Computed values

PBEsol run on calcium gold copper arsenide (Ca2AuCu4As3) (space group P-4m2, tetragonal), +2.4% biaxial strain in the (001) plane, other dimensions held finished: density of states N(E) averaged over approximately E_F ± 0.2 eV = 0.340 states/eV per atom, average in-plane normal stress (+ tensile, − compressive) = 3.974 GPa
PBEsol run on Ba2ZnAl (space group Imm2) (remark: doubtful: the k-mesh, or the interpolation on it, may be too coarse) finished: density of states N(E) averaged over approximately E_F ± 0.2 eV = 0.746 states/eV per atom, ⟨v_F⟩ = 3.673 10⁵ m/s
PBEsol run on Cr-Ni compound Cr3Ni (space group Pm-3n, cubic), -0.5% biaxial strain in the (001) plane finished: density of states N(E) averaged over approximately E_F ± 0.2 eV = 1.429 states/eV per atom, E_strained − E_unstrained = 1.021 meV/atom, average in-plane normal stress (+ tensile, − compressive) = -2.897 GPa
MN15-L run on Hg-Sn-Bi compound HgSnBi2 (space group P4/mmm, tetragonal) (remark: doubtful) finished: density of states N(E) averaged over approximately E_F ± 0.2 eV = 0.501 states/eV per atom, ⟨v_F⟩ = 8.386 10⁵ m/s
rev-vdW-DF2 run on Mo-Ru-Ni compound MoRu3Ni2 (space group Amm2, orthorhombic), +2% uniaxial strain along [100] finished: density of states N(E) averaged over approximately E_F ± 0.2 eV = 1.085 states/eV per atom, E_strained − E_unstrained = 7.194 meV/atom, σ_uniaxial (tensile > 0) = 8.058 GPa
PBEsol run on InAlB2P4 (space group P3m1) finished: density of states N(E) averaged over approximately E_F ± 0.2 eV = 0.145 states/eV per atom
r²SCAN+SOC run on Ti4HfSiN2 (space group P-6m2, hexagonal) finished: density of states N(E) averaged over approximately E_F ± 0.2 eV = 0.610 states/eV per atom
r²SCAN run on chromium gallium arsenide (CrGa2As2) (space group Ibam, orthorhombic), on the lattice of CrGa2Sb2 finished: density of states N(E) averaged over approximately E_F ± 0.2 eV = 0.358 states/eV per atom, spin polarization near E_F = 35.84 %, maximum local spin moment = 3.216 Bohr magnetons
r²SCAN run on Hf-Ni-Ru-Zn compound HfNi2Ru4Zn (space group Amm2, orthorhombic), -2.25% biaxial strain in the (001) plane finished: density of states N(E) averaged over approximately E_F ± 0.2 eV = 0.864 states/eV per atom, E_strained − E_unstrained = 14.45 meV/atom, average in-plane normal stress (+ tensile, − compressive) = -7.728 GPa
HSE06 run on ordered Ti2Sn0.5Si0.5C (space group P-6m2, hexagonal), +1% uniaxial strain along [11-20] finished: density of states N(E) averaged over approximately E_F ± 0.2 eV = 0.307 states/eV per atom, E_strained − E_unstrained = 1.250 meV/atom, σ_uniaxial (tensile > 0) = 2.939 GPa
r²SCAN run on niobium molybdenum silicide (Nb5MoSi2) (space group P-4m2, tetragonal), on the lattice of V5MoSi2 finished: density of states N(E) averaged over approximately E_F ± 0.2 eV = 0.734 states/eV per atom
HSE06 run on lanthanum rhodium iridium arsenide (La2Rh4IrAs3) (space group P-4m2, tetragonal) finished: density of states N(E) averaged over approximately E_F ± 0.2 eV = 0.618 states/eV per atom
PBEsol run on 1T-platinum(IV) selenide (space group P-3m1, trigonal), +3.38% shear strain between [1-100] and [11-20] finished: density of states N(E) averaged over approximately E_F ± 0.2 eV = 0.231 states/eV per atom, ⟨v_F⟩ = 3.764 10⁵ m/s
LAK run on WC-type niobium(III) nitride finished: density of states N(E) averaged over approximately E_F ± 0.2 eV = 0.061 states/eV per atom
HSE06 run on aluminum germanide (Al8Ge) (space group I4/mmm, tetragonal) finished: density of states N(E) averaged over approximately E_F ± 0.2 eV = 0.354 states/eV per atom
PBEsol run on L12 trinickel silicide finished: density of states N(E) averaged over approximately E_F ± 0.2 eV = 0.552 states/eV per atom, ⟨v_F⟩ = 1.506 10⁵ m/s
r²SCAN run on wolfram (space group I4/mmm, tetragonal) finished: density of states N(E) averaged over approximately E_F ± 0.2 eV = 0.600 states/eV per atom, ⟨v_F⟩ = 7.716 10⁵ m/s
PBEsol run on Nb3W4Mo (space group P4/mmm), -1% uniaxial strain along [110] finished: density of states N(E) averaged over approximately E_F ± 0.2 eV = 0.484 states/eV per atom, E_strained − E_unstrained = 1.404 meV/atom, σ_uniaxial (tensile > 0) = -2.669 GPa
PBEsol run on CaRu2BGe2 (space group P4/mmm, tetragonal) finished: density of states N(E) averaged over approximately E_F ± 0.2 eV = 0.361 states/eV per atom, polycrystalline shear modulus in the Voigt-Reuss-Hill approximation = 85.99 GPa, Young's modulus (Voigt–Reuss–Hill average) = 216.2 GPa, c11 = 353.0 GPa, c12 = 92.61 GPa, c13 = 56.14 GPa
r²SCAN run on carborundum (space group P-4m2, tetragonal) finished: density of states N(E) averaged over approximately E_F ± 0.2 eV = 0.220 states/eV per atom
v2-sregTM run on hexagonal Ti3Sn, +0.75% uniaxial strain along [0001] (remark: doubtful: the average over energy may be far from the value at the Fermi level itself, and can even change the other way) finished: density of states N(E) averaged over approximately E_F ± 0.2 eV = 1.092 states/eV per atom
HSE06 run on Ir-Co-Ag compound IrCo5Ag2 (space group Amm2, orthorhombic), -0.5% uniaxial strain along [001] finished: density of states N(E) averaged over approximately E_F ± 0.2 eV = 0.277 states/eV per atom, spin polarization near E_F = -35.04 %, maximum local spin moment = 2.267 Bohr magnetons
PBEsol run on Pd-Ag compound Pd4Ag5 (space group C2/m, monoclinic) finished: density of states N(E) averaged over approximately E_F ± 0.2 eV = 0.364 states/eV per atom
r²SCAN+SOC run on titanium(IV) telluride, two-dimensional structure finished: density of states N(E) averaged over approximately E_F ± 0.2 eV = 0.425 states/eV per atom
LDA run on fcc Fe (space group Fm-3m), -1% uniaxial strain along [110] finished: density of states N(E) averaged over approximately E_F ± 0.2 eV = 1.261 states/eV per atom, ⟨v_F⟩ = 3.257 10⁵ m/s, spin polarization near E_F = -13.06 %, maximum local spin moment = 2.326 Bohr magnetons; vs expt.: unstrained Fe (fcc, Fm-3m): ordered moment 0.7 μB (for Fe, metastable fcc phase)
SCAN+rVV10 run on Nb-Ru compound Nb2Ru (space group P-3m1, trigonal) finished: density of states N(E) averaged over approximately E_F ± 0.2 eV = 0.401 states/eV per atom
BLYP run on In-Zr-Cu compound InZrCu4 (space group F-43m, cubic) finished: density of states N(E) averaged over approximately E_F ± 0.2 eV = 0.711 states/eV per atom
PBEsol run on ordered HfRhGa0.5Al0.5 (space group P-6m2, hexagonal) finished: density of states N(E) averaged over approximately E_F ± 0.2 eV = 0.646 states/eV per atom, polycrystalline shear modulus in the Voigt-Reuss-Hill approximation = 49.59 GPa, Young's modulus (Voigt–Reuss–Hill average) = 134.8 GPa, c11 = 294.1 GPa, c12 = 147.6 GPa, c13 = 119.6 GPa
HSE12s run on titanium tungsten niobium carbide (TiWNbC3) (space group P3m1, trigonal) finished: density of states N(E) averaged over approximately E_F ± 0.2 eV = 0.276 states/eV per atom
vdW-DF2 run on La2NiAl4Ge2 (space group I4/mmm) finished: density of states N(E) averaged over approximately E_F ± 0.2 eV = 0.525 states/eV per atom
TM run on Cr-Ru-Fe-Al compound CrRuFeAl (space group F-43m, cubic) finished: density of states N(E) averaged over approximately E_F ± 0.2 eV = 0.766 states/eV per atom, ⟨v_F⟩ = 1.435 10⁵ m/s, spin polarization near E_F = 94.78 %, maximum local spin moment = 1.205 Bohr magnetons
LDA run on yttrium palladium copper silicide (YPd4Cu2Si) (space group R-3m, rhombohedral), -1.5% biaxial strain in the (0001) plane finished: density of states N(E) averaged over approximately E_F ± 0.2 eV = 0.468 states/eV per atom